| Formula | Symmetry | Method | Theoretical energy band gap [eV] |
|---|---|---|---|
| Cs2UO4 | I4/mmm | PBE0+SOC | 3.80 |